RbIrPO6 (P312) by MACE-MPA-0 (machine-learned potential) → elastic constant C44 9.57 GPa, Poisson's ratio (Hill average) 0.351, longitudinal speed of sound in a polycrystal 4.391 km/s, transverse speed of sound in a polycrystal 2.105 km/s, elastic Debye temperature 282.9 K
Zr5MnRh4 (P4/mmm) by r2SCAN+rVV10 → energy of formation -0.7 eV/atom
Nb5Se4 (I4/m) by r²SCAN → density of states within about 0.2 eV of the Fermi level 0.513 states/eV per atom, shear modulus (Hill average) 54.77 GPa, Young's modulus (Hill average) 142.8 GPa, elastic constant C11 172.5 GPa, elastic constant C12 116.2 GPa, elastic constant C13 76.63 GPa
MgMoMn2B4 (Pmmm) by SevenNet-l3i5 (machine-learned potential) → lowest optical phonon at the zone centre (negative if imaginary) 96.72 cm⁻¹
AgSn2InTe4 (P2/m), (100)-plane biaxial strain: +1.5% by r²SCAN → volume 30 Å³/atom
Ni6PtGe4 (P3m1) by GGA-PBEsol → volume 13 Å³/atom
Sr3Ru2O7 (I4/mmm), +3.6% shear strain between [110] and [001] by PBEsol+DMFT → largest lasting moment of a d shell in the paramagnet 1.203 μB, largest instantaneous moment of a d shell 1.836 μB, mass enhancement of the quasiparticles 2.617
Pt7Pb (Fm-3m), (110)-plane biaxial strain: -2% by r²SCAN → volume 16 Å³/atom
Ni4Re (I4/m) by PET-OMat-S (machine-learned potential) → volume 11 Å³/atom
CS2 (Cmce) by rVV10 → lowest optical phonon at the zone centre (negative if imaginary) 40.18 cm⁻¹
HfTa5C3Ge3 (P3m1) by WC → density of states within about 0.4 eV of the Fermi level 0.587 states/eV per atom
UCoP2 (P4/nmm), uniaxially strained by +3% along [001] by r²SCAN → net moment 0.7 μB/atom
Y4SiGeTe2 (P2/m) by GGA-PBEsol → volume 26 Å³/atom
C14H24Si2 (C2/m) by MVS → calculated smallest direct gap 5.311 eV
CrFe2Ni9 (P4/mmm) by optB88-vdW → density of states within about 0.4 eV of the Fermi level 1.018 states/eV per atom, spin polarisation near the Fermi level -11.08 %, largest spin moment on one atom 2.826 μB
InAu2Sb (P4/mmm), uniaxially strained by +1% along [100] by MN15-L → density of states within about 0.2 eV of the Fermi level 0.410 states/eV per atom, mean Fermi velocity 10.45 10⁵ m/s
PtSe2O8 (C2/m) by TM → mean electron mass 2.64 m_e
Zr4S5Se2Te (P3m1) by r2SCAN+D3(BJ) → volume 24 Å³/atom
Sr2LaFe3O9 (P-3m1), (0001)-plane biaxial strain: +1% by SevenNet-l3i5 (machine-learned potential) → energy relative to the unstrained cell 1.732 meV/atom, mean in-plane stress, positive in tension 2.252 GPa
MnRu5 (Amm2) by r²SCAN → density of states within about 0.2 eV of the Fermi level 0.869 states/eV per atom
Zn2TeSe (P-4m2) by Stillinger-Weber (force field) → volume 26 Å³/atom
Fe3Ir3Co8 (Cmmm), uniaxially strained by -3% along [010] by r²SCAN → net moment 1.9 μB/atom
Na2OsCl6 (R-3), (0001)-plane biaxial strain: -1.5%, cell clamped out of plane by HSE (remark: doubtful) → calculated band gap 1.5 eV
Ni2SiSe4 (Fd-3m) by DFT-LDA → energy of formation -0.2 eV/atom